DFT results

Task: estimate the HSE06 result for Ba3TeO4Cl2 in Amm2, orthorhombic.
Answer: calculated energy band gap 4.71 eV